Simulation summary

crystal & symmetry & functional & remark & RuN$_{2}$–RuP$_{2}$ mixing energy (Pnnm endmembers as reference) [meV/atom] \\
\hline
RuPN & Pmn2$_{1}$, orthorhombic & r2SCAN meta-GGA & doubtful & -66.23 \\